First-principles data

HSE run on an O vacancy near the interface of amorphous ZrO2 on amorphous SiO2, 5.6 Å into the amorphous ZrO2 from interface 1, at a site bonded to 3 Zr (remark: one site in one model) finished: net spin moment (charge state +2) = 0.00 μB, shortest distance across the vacancy, Zr-Zr (charge state +2) = 3.15 Å
HSE run on an O vacancy near the interface of Si2N2O on Si(001), 0.1 Å into the Si from interface 2, at a site bonded to 2 Si (remark: one site in one model) finished: net spin moment (charge state 0) = 0.00 μB, shortest distance across the vacancy, Si-Si (charge state 0) = 2.47 Å
r²SCAN run on interstitial K atom in hydrogenated amorphous silicon containing 10 at.% hydrogen, charge +1, mean over cells' lowest sites (remark: a learned potential made the glass) finished: net spin moment = 0 μB
HSE run on dangling bond of Ge3≡Ge• type near the Ge(001)/Al2O3 interface, 0.3 Å into the Ge from interface 1, the upper (001) face of Ge against Al2O3 (remark: one site in one model) finished: net spin moment (charge state -1) = 0.00 μB, length of the Ge atom's shortest bond, to Ge (charge state -1) = 2.495 Å, intrinsic atomic orbital (IAO) charge of the Ge atom (charge state -1) = 0.07 e
HSE run on O vacancy near the interface of HfO2 on SiO2 on Si(001), 4.5 Å into the amorphous HfO2 from interface 2, the first interface of SiO2 with HfO2, at a site bonded to 3 Hf (remark: one site in one model) finished: net spin moment (charge state +2) = 0.00 μB, shortest distance across the vacancy, Hf-Hf (charge state +2) = 3.77 Å
HSE run on H-decorated O vacancy near the interface of amorphous SiO2 on amorphous InGaZnO4 (interface model 2), 3.4 Å into the amorphous InGaZnO4 from interface 2 (remark: one site in one model; the passivant doesn't stay bonded at the defect) finished: net spin moment (charge state +2) = 1 μB, length of the H atom's shortest bond, to O (charge state +2) = 0.968 Å, intrinsic atomic orbital (IAO) charge of the H atom (charge state +2) = 0.39 e, largest Hirshfeld spin of one atom, on In (charge state +2) = 0.45 μB
HSE run on an N vacancy near the interface of Al2O3 on Al0.25Ga0.75N(0001), 1.5 Å into the Al0.25Ga0.75N from interface 1, the Ga face, (0001), of Al0.25Ga0.75N against Al2O3, at a site bonded to 1 Al + 3 Ga (remark: one site in one model; the defect moves or rebonds away from this site) finished: net spin moment (charge state +2) = 1 μB, shortest distance across the vacancy, Al-Ga (charge state +2) = 3.29 Å, largest Hirshfeld spin of one atom, on Ga (charge state +2) = 0.41 μB
HSE run on W-on-Hf substitutional defect near the amorphous HfO2/amorphous InGa3Zn2O8 heterointerface, 0.6 Å into the amorphous HfO2 from interface 2, at a site bonded to 6 O (remark: one site in one model) finished: net spin moment (charge state +2) = 0.00 μB, length of the W atom's shortest bond, to O (charge state +2) = 1.815 Å, intrinsic atomic orbital (IAO) charge of the W atom (charge state +2) = 2.04 e
HSE run on an O dangling bond (backed by one Si) near the interface of SiO2 on Si(001) (model 2), 3.8 Å into the amorphous SiO2 from interface 2 (remark: one site in one model; its depth differs with its charge) finished: net spin moment (charge state -1) = 0.00 μB, length of the O atom's shortest bond, to Si (charge state -1) = 1.589 Å, intrinsic atomic orbital (IAO) charge of the O atom (charge state -1) = -0.98 e
RPBE-D3(0) on r2SCAN+rVV10 geometries run on free-standing monolayer h-BN with a single B vacancy, in a periodic sheet of 71 atoms finished: net spin moment = 1 μB, size of the largest atomic moment that opposes the main one (in its PAW sphere) = 0.42 μB, size of the largest atomic moment (in its PAW sphere) = 0.53 μB
HSE run on interstitial H atom in the vicinity of the a-HfO2/a-Al2O3 interface, 1.9 Å into the amorphous Al2O3 from interface 2, bonded to 1 O at charge +1, bonded to 2 Hf at charge -1 (remark: one site in one model) finished: net spin moment (charge state +1) = 0.00 μB, length of the H atom's shortest bond, to O (charge state +1) = 0.965 Å, intrinsic atomic orbital (IAO) charge of the H atom (charge state +1) = 0.40 e
HSE run on Si-for-C substitution in the near-interface region of SiO2 on polar-oriented 4H-SiC, 1.1 Å into the 4H-SiC from interface 1, the Si face, (0001), of 4H-SiC against SiO2, at a site bonded to 4 Si (remark: one site in one model) finished: net spin moment (charge state +2) = 0.00 μB, length of the Si atom's shortest bond, to O (charge state +2) = 1.82 Å, intrinsic atomic orbital (IAO) charge of the Si atom (charge state +2) = 0.21 e
HSE run on H interstitial near the Si(001) interface with Al2O3, 0.2 Å into the Si from interface 2, the lower (001) face of Si against Al2O3, bonded to 1 O at charge +1, bonded to 1 Si at charge -1 (remark: one site in one model) finished: net spin moment (charge state +1) = 0.00 μB, length of the H atom's shortest bond, to O (charge state +1) = 0.996 Å, intrinsic atomic orbital (IAO) charge of the H atom (charge state +1) = 0.41 e
HSE run on a Si dangling bond (backed by three N) with P in place of the Si near the interface of Si3N4 on the polar faces of GaN, 1.0 Å into the amorphous Si3N4 from interface 2, the N face, (000-1), of GaN against Si3N4 (remark: one site in one model) finished: net spin moment (charge state +1) = 1 μB, length of the P atom's shortest bond, to N (charge state +1) = 1.654 Å, intrinsic atomic orbital (IAO) charge of the P atom (charge state +1) = 1.39 e, largest Hirshfeld spin of one atom, on P (charge state +1) = 0.50 μB
HSE run on O vacancy near the Al2O3/4H-SiC(0001) interface, 5.3 Å into the amorphous Al2O3 from interface 2, the C face, (000-1), of 4H-SiC against Al2O3, at a site bonded to 3 Al (remark: one site in one model) finished: net spin moment (charge state +1) = 1 μB, shortest distance across the vacancy, Al-Al (charge state +1) = 3.02 Å, largest Hirshfeld spin of one atom, on Al (charge state +1) = 0.40 μB
HSE run on missing O atom near the interface of amorphous Al2O3 with amorphous InGaZn4O7, 1.0 Å into the amorphous InGaZn4O7 from interface 1, at a site bonded to 1 Al + 2 Ga + 1 Zn (remark: one site in one model) finished: net spin moment (charge state 0) = 0.00 μB, shortest distance across the vacancy, Al-Ga (charge state 0) = 3.02 Å
HSE run on O vacancy with 2 La in place of 2 Hf beside it near the interface of monoclinic HfO2(001) on amorphous SiO2, 0.7 Å into the monoclinic HfO2 from interface 1 (remark: one site in one model) finished: net spin moment (charge state +1) = 1 μB, largest Hirshfeld spin of one atom, on O (charge state +1) = 0.66 μB
HSE run on isolated F adatom on an unsupported 1T-HfS2 monolayer (remark: a carrier spreads over the cell; such sites, shapes and spins missed their lab check) finished: net spin moment (charge 0) = 1 μB, distance from the F atom to its nearest neighbour, Hf (charge 0) = 1.91 Å, height of the F atom above the sheet's outer atomic plane (charge 0) = 1.26 Å, Bader charge of the F atom (charge 0) = -0.70 e
HSE run on O vacancy with extra NH, near the a-Al2O3/a-InGaZnO4 interface, 5.1 Å into the amorphous Al2O3 from interface 1 (remark: one site in one model; the passivant doesn't stay bonded at the defect) finished: net spin moment (charge state +1) = 1 μB, largest Hirshfeld spin of one atom, on N (charge state +1) = 0.70 μB
HSE run on N vacancy near the Si3N4/Al0.25Ga0.75N interface, polar faces of Al0.25Ga0.75N, 1.4 Å into the amorphous Si3N4 from interface 2, the N face, (000-1), of Al0.25Ga0.75N against Si3N4, at a site bonded to 3 Si (remark: one site in one model) finished: net spin moment (charge state -1) = 0.00 μB, shortest distance across the vacancy, Si-Si (charge state -1) = 2.38 Å
HSE run on Si dangling bond (backed by two Ge and one Si) with P in place of the Si near the interface of HfO2/SiO2 on Si0.75Ge0.25(001) strained to Si, 0.6 Å into the Si0.75Ge0.25 from interface 4, the lower (001) face of Si0.75Ge0.25 against SiO2 (remark: one site in one model) finished: net spin moment (charge state 0) = 0.00 μB, length of the P atom's shortest bond, to Si (charge state 0) = 2.327 Å, intrinsic atomic orbital (IAO) charge of the P atom (charge state 0) = -0.24 e
HSE06+D3(BJ) run on an O dangling bond (backed by one Hf) near the interface of amorphous HfO2 on monolayer WS2, 2.0 Å into the amorphous HfO2 from interface 1 (remark: one site in one model) finished: net spin moment (charge state -1) = 0.00 μB, length of the O atom's shortest bond, to Hf (charge state -1) = 1.886 Å, intrinsic atomic orbital (IAO) charge of the O atom (charge state -1) = -0.73 e
HSE run on substitutional defect (CH)_Se in an unsupported 2H-WSe2 monolayer (remark: a carrier spreads over the cell; such sites, shapes and spins missed their lab check) finished: net spin moment (charge 0) = 1 μB
HSE run on Au on Pt's site beside a vacancy of Se in free-standing monolayer 1T-PtSe2 (remark: may be a broken-symmetry spin state; such sites, shapes and spins missed their lab check) finished: net spin moment (charge +1) = 0.0 μB, net spin moment (charge -1) = 0.0 μB